Computed values

Calculations on Ta at the coincidence interface of Ir(111) with Al-terminated α-Al2O3(0001) (one solute atom per 0.77 nm², matched at 3:1 surface cells, rotated by 30°, Al2O3 strained by -1.1% and -1.1%) with RPBE (remark: not checked against measurements; an idealized interface, with no sites tried inside the Al2O3; the cell's two interfaces act on each other across the thin layer) yield an impurity segregation energy from substitutional solution in bulk iridium, energetically most favourable site (negative if bound) of -0.46 eV.

With r2SCAN, we obtain for Ta at the fcc Ir Σ7 (321)[-111] symmetric tilt GB (solute on the Ir site 2.5 Å away from the interface plane, boundary area of 0.83 nm² per solute atom) (remark: this method missed its lab check) a solute binding energy relative to a substitutional site in bulk Ir, negative if bound of 0.28 eV.

With r2SCAN, we obtain for P at the Ir(111)/N-terminated wurtzite AlN(000-1) coincidence interface (solute substitution for Ir at a distance of 3.1 Å from the interface plane, one solute per 0.77 nm², 4:3 surface-cell coincidence, 30° rotation, strain on AlN 1% and 1%) (remark: not checked against measurements; an idealized interface, with no sites tried inside the AlN) a solute binding energy relative to a substitutional site in bulk Ir, negative if bound of -1.08 eV.

Calculations on Co at the Ir(111)/Ti(0001) coincidence interface (energetically preferred interstitial position, 1.02 nm² per solute atom, surface-cell ratio 16:13, rotation angle 13.9°, 2.7% and 2.7% strain applied to Ti) with r2SCAN (remark: not checked against measurements; an idealized interface, with no sites tried inside the Ti; the interface's composition is only metastable; a lower structure may exist) yield a solute binding energy relative to a substitutional site in bulk Ir, negative if bound of 0.31 eV.